Calculated properties

formula, symmetry, method, ΔE_f [eV per atom]
orthorhombic ErPtSi, Pnma, r2SCAN, -1.31